First-principles data

HISS predicts that an O vacancy decorated with H and F near the interface of amorphous HfO$_2$ on amorphous SiO$_2$ (in the amorphous HfO$_2$, 0.3 Å away from interface 1) (remark: one site in one model; a lower structure may be missing; not checked against measurements) has a passivation energy E$_{pass}$ with H$_2$ and F$_2$ molecules as atom reservoirs, negative for exothermic, at mid-gap E$_F$ of amorphous HfO$_2$ of -4.92 eV and a passivation energy ΔE$_{pass}$ with HF as reactant (negative = exothermic), E$_F$ at midgap of amorphous HfO$_2$ of -1.88 eV. HISS gives an O vacancy with added H and F near the interface of amorphous SiO2 on amorphous InGaZnO4 (3.3 Å into the amorphous InGaZnO4 from interface 1) (remark: one site in one model; includes a wider rearrangement of the stack; a lower structure may be missing; not checked against measurements) a passivation energy E$_{pass}$ with H$_2$ and F$_2$ molecules as atom reservoirs, negative for exothermic, at mid-gap E$_F$ of amorphous InGaZnO$_4$ of -4.63 eV and a passivation energy ΔE$_{pass}$ with HF as reactant (negative = exothermic), E$_F$ at midgap of amorphous InGaZnO$_4$ of -1.59 eV.